DFT (r2SCAN) gives S-for-Si substitution at the fluorite NiSi$_2$ Σ3 (111)[1$\bar{1}$0] STGB (most stable site, one solute atom per 0.88 nm²) a closest S-Si separation at the solute atom of 2.23 Å, a closest S-Ni separation at the solute atom of 2.37 Å, a Bader charge on the S solute atom of -0.90 e and a S solute Voronoi volume of 18.8 Å3.